Formula & Space group & System & Method & Remark & Result \\
\hline
Si2N2O & Cmc21 & Bi on Si's site, charge +1, atom: O with 1 Si at 1.66 Å and 1 Bi at 1.99 Å, 2.0 Å from the defect & PBEsol ΔSCF on r2SCAN geometries & such values missed their lab check; less sure, as charge may have moved towards the hole & EB(O 1s) − EB(O 1s, perfect crystal) 0.23 eV \\
low-density non-crystalline InGaZnO4 (mass density 5.53 g/cm³) & - & O atom (neighbours Ga at 1.84 Å (which has 4 O), Ga at 1.87 Å (4 O), In at 2.18 Å (6 O)), quenched, defect-free, sample ID 4 & r2SCAN ΔSCF & not checked against measurements; a learned potential made the glass & O 1s XPS binding energy shift vs. the mean over O atoms in the defect-free film 0.27 eV \\